PBEsol predicts that AgNa₂AsS₄ (100) [I4̄] (t_film = 3.5 Å) has an electron affinity of 3.95 eV.

LDA gives a sheet of HMnCl3 an electron affinity of 4.34 eV.

r2SCAN gives LaLi₂NaP₂ (112̄0) [P3̄m1] (t_film = 6.4 Å) an electron affinity of 2.75 eV.

r2SCAN predicts that Zr₂N₂Se (101̄1) [P6₃/mmc] (t_film = 9.2 Å) has an electron affinity of 4.46 eV.

r2SCAN+D3(BJ) predicts that ordered AlAs₀.₅Sb₀.₅ (010) [Pmc2₁] (t_film = 14.4 Å) has an electron affinity of 3.99 eV.

LDA gives AlGa₂P₃ (100) [C2] (t_film = 17.3 Å) an electron affinity of 4.53 eV.

MS0 predicts that ordered MgSe₀.₈Te₀.₂ (100) [I4̄m2] (t_film = 8.6 Å) has an electron affinity of 2.94 eV.

r2SCAN predicts that Ti₂N₂O (010) [Cmc2₁] (t_film = 6.0 Å) has an electron affinity of 2.50 eV.

LDA gives SnPb₄SSe₄ (110) [C2/m] (t_film = 8.1 Å) an electron affinity of 3.96 eV.

PBEsol gives YbBr₂ (010) [Pnnm] (t_film = 13.5 Å) (remark: 4f levels left out) an electron affinity of 2.94 eV.

HSE03 predicts that Zn₂Ba₃P₄ (010) [C2/m] (t_film = 8.6 Å) has an electron affinity of 2.37 eV.

vdW-DF3-opt2 gives the (311) surface of CaF2 [Fm-3m] (21.2 Å film) an electron affinity of 2.02 eV.